{"formula": "zinc blende Ge0.5Si0.5", "case": "niobium replacing germanium (Nb_Ge)", "xc": "DFT-HSE06", "remark": "a charge may not be stable; unreliable, as a larger cell changes the relaxation energy greatly", "mean energy of the phonons coupled to electron capture by a center of charge 0 [meV]": 28}
{"formula": "2H-WS2", "case": "palladium replacing tungsten (Pd_W)", "xc": "r2SCAN+rVV10 with HSE06 band edges", "remark": "unreliable, as a larger cell changes the relaxation energy greatly", "mean energy of the phonons coupled to electron capture by a center of charge 0 [meV]": 21}
{"formula": "diamond-cubic Ge", "sg": "Fd-3m, #227", "case": "substitutional niobium (Nb_Ge)", "xc": "r2SCAN with HSE06 band edges", "remark": "an unsure finite-size correction; a charge may not be stable; unreliable, as a larger cell changes the relaxation energy greatly; this method missed its lab check on levels", "average vibrational quantum for hole capture by a center of charge -1 [meV]": 17}
{"formula": "ordered InAs0.25P0.75", "sg": "P-43m, #215", "case": "aluminum at an interstitial site (Al_i), ordered alloy", "xc": "r2SCAN+rVV10 with HSE06 band edges", "remark": "a lower state may be missing; an unsure finite-size correction; unreliable, as a larger cell changes the relaxation energy greatly", "average vibrational quantum for hole capture by a center of charge +2 [meV]": 31}
{"formula": "ordered Ge0.25Si0.75", "sg": "P-4m2, #115", "case": "fluorine replacing germanium (F_Ge), ordered alloy", "xc": "DFT-HSE06", "remark": "unreliable, as a larger cell changes the relaxation energy greatly; this method missed its lab check on levels", "mean energy of the phonons coupled to electron capture by a center of charge +1 [meV]": 37}
{"formula": "cubic BP", "case": "carbon at an interstitial site (C_i)", "xc": "DD-RSH-CAM", "remark": "a lower state may be missing; unreliable, as a larger cell changes the relaxation energy greatly; this method missed its lab check on levels", "average vibrational quantum for hole capture by a center of charge 0 [meV]": 68}
{"formula": "c-Si", "case": "substitutional cadmium (Cd_Si)", "xc": "DD-RSH-CAM", "remark": "unreliable, as a larger cell changes the relaxation energy greatly", "average vibrational quantum for hole capture by a center of charge -1 [meV]": 46}
{"formula": "ZB GaAs", "case": "phosphorus replacing gallium (P_Ga)", "xc": "DD-RSH-CAM", "remark": "unreliable, as a larger cell changes the relaxation energy greatly", "mean energy of the phonons coupled to electron capture by a center of charge +2 [meV]": 24}
{"formula": "α-SnO", "case": "silicon replacing tin (Si_Sn)", "xc": "DFT-HSE06", "remark": "an unsure finite-size correction; a less sure level; a charge may not be stable; unreliable, as a larger cell changes the relaxation energy greatly; this method missed its lab check on levels", "average vibrational quantum for hole capture by a center of charge +1 [meV]": 27}
{"formula": "wurtzite CdSe", "sg": "P63mc", "case": "As on Se's site", "xc": "DD-RSH-CAM", "remark": "unreliable, as a larger cell changes the relaxation energy greatly; this method missed its lab check on levels", "mean energy of the phonons coupled to electron capture by a center of charge 0 [meV]": 19}